Computed values

* heavily doped InP (F-43m) with 1.56% substitution of P by Se ([Se] = 3.1×10²⁰ cm⁻³), periodic doping, neutral charge state, lattice vectors held at pristine r2SCAN+rVV10 values, SOC off: DFT (r2SCAN) (remark: not checked against measurements) scattering potential of the dopant for conduction electrons (product of cell volume and r.m.s. matrix element, wave vector change 0.93 Å⁻¹, 0.88 eV from the band edge) 84 eV Å³